DFT results

optB88-vdW//rev-vdW-DF2 gives (CH3)2NNH2 adsorbed on Mo(110) in the presence of 1.7 preadsorbed ethylbenzene molecules per nm² (1.75 nm² cell, PhEt: ethylbenzene) (remark: the same calculation in rev-vdW-DF2 missed its lab check on clean surfaces; the search may have missed a lower arrangement of the layer; the clean surface's cell may differ in width) a change in adsorbate binding energy from the clean surface (positive = weakened, negative = strengthened) of 0.42 eV.
r2SCAN+rVV10//rev-vdW-DF2 gives atomic B adsorbed on Rh(111) precovered with 23.5 B per nm² (1.57 nm² cell) (remark: the same calculation in rev-vdW-DF2 missed its lab check on clean surfaces; the surface itself rearranges; the layer has a lower arrangement that the search missed; the search may have missed a lower arrangement of the layer; the slab's lower magnetic state isn't used; the clean surface's cell may differ in width) a change in adsorbate binding energy from the clean surface (positive = weakened, negative = strengthened) of -0.05 eV.
RPBE//rev-vdW-DF2 predicts that CH<sub>3</sub>OH on Ru(0001) with 3.1 Me-amd nm⁻² preadsorbed (1.59 nm² cell, Me-amd: N,N'-dimethylacetamidinate) (remark: the same calculation in rev-vdW-DF2 missed its lab check on clean surfaces; the clean surface's cell may differ in width; it binds differently on the clean surface) has a change in adsorbate binding energy from the clean surface (positive = weakened, negative = strengthened) of 0.24 eV.